DFT results

| Formula | Space group | System | Method | Superconducting Tc for n-type doping of 0.1 electrons/atom [K] | Tc (anisotropic, 0.1 e⁻/atom doping) [K] | Electron-phonon coupling strength with 0.1 extra electrons per atom | Logarithmic average phonon frequency ω_log at a doping of 0.1 electrons per atom [meV] |
|---|---|---|---|---|---|---|---|
| Sr2AuBi | Fm-3m | carriers: electrons, per-atom: 0.1 | DFT (PBEsol) | 0.5 | 0.6 | 0.47 | 5.6 |
| orthorhombic distrontium germanide | Pnma | carriers: electrons, per-atom: 0.1 | DFT (PBEsol) | 0.3 | 0.3 | 0.39 | 7.8 |
| chalcopyrite zinc silicon arsenide | - | carriers: electrons, per-atom: 0.1 | DFT (PBEsol) | 6.3 | 6.4 | 0.94 | 8.9 |